First-principles data

D0a Cu3Al; r²SCAN; DOS within ~0.4 eV of EF: 0.294 states/eV per atom
Sr2P (space group Fd-3m); HSE06; DOS within ~0.4 eV of EF: 0.361 states/eV per atom
GdRu2Si2 (space group I4/mmm), Ga substituting for Si, 25% Ga; LDA+U; DOS within ~0.4 eV of EF: 0.546 states/eV per atom; spin polarisation of the electronic states near the Fermi level: 1.02 %; total spin magnetic moment of the cell: 14.43 Bohr magnetons; maximum spin magnetic moment on a single atom: 6.936 Bohr magnetons
Ta4N5 (space group I4/m); HSEsol; DOS within ~0.4 eV of EF: 0.150 states/eV per atom
Hf2Zr2O (space group P4/mmm), neutral Hf vacancy (12-fold site), 40-atom cell; PBEsol; DOS within ~0.4 eV of EF: 0.839 states/eV per atom
Co2AsTe2, Al incorporated on the As sublattice (Al_As) in a sheet, 1 in 7; r²SCAN; DOS within ~0.4 eV of EF: 0.507 states/eV per atom
gamma-MoC (space group P-6m2), N substituting for C, 1 in 18; PBEsol; DOS within ~0.4 eV of EF: 0.200 states/eV per atom
Sc3Zn7Ga2 (space group C2/m); r²SCAN; DOS within ~0.4 eV of EF: 0.572 states/eV per atom